Simulation summary

formula, system, method, remark, core-level C 1s binding-energy shift (relative to C bonded to 3 H and Si in gaseous SiMe3(OH)) [eV]
amorphous SiO2 with 4.1 OH per nm², "C atom (in a molecule with no bond to the surface; bonded to 3 H and Si; one of 3 alike) of intact adsorbed SiMe3(OH), coverage 0.69 per nm²", HSE06 ΔSCF on r2SCAN+rVV10 geometries, "not checked against measurements; one small patch, and a learned potential made the glass; the surface is metastable, as it has a lower form", -0.44